DFT results

Within PBEsol on HSE06 geometries, Al on Ga's site next to Fe on Ga's site in wurtzite GaN (P63mc) (charge 0, spin 5/2, about C1 symmetry, nucleus: Ga with 4 N at 1.94 to 1.95 Å, 3.2 Å from the atom with the most spin, mean of 2 alike) (remark: the sign means little, as η is near 1) is found to have a nuclear quadrupole coupling constant (NQCC) of gallium-69 of 1.52 MHz.